| Crystal | Functional | Result |
|---|---|---|
| MoP(0001) (P-6m2)/CoSi2(111) (Fm-3m) | r2SCAN+rVV10 | ideal work of separation (W_sep) 4.61 J m⁻²; minimum distance across the interface d_min 2.37 angstrom; contact potential difference (CPD) -1.01 eV |
| Na3PaF8(001) (I4/mmm)/MoO3(100) (Pnma) | r2SCAN+rVV10 | ideal work of separation (W_sep) 0.16 J m⁻²; minimum distance across the interface d_min 2.63 angstrom; interfacial dipole shift -0.35 eV |
| RuAl(110)/Ta3N5(011) (pseudobrookite structure) | r2SCAN+rVV10 with HSE06 band edges | n-type SBH 0.32 eV |
| Nb5Si3(110) (I4/mcm)/Ag2F(01-11) (P-3m1) | r2SCAN+rVV10 | ideal work of separation (W_sep) 2.92 J m⁻²; minimum distance across the interface d_min 1.99 angstrom; contact potential difference (CPD) -0.67 eV |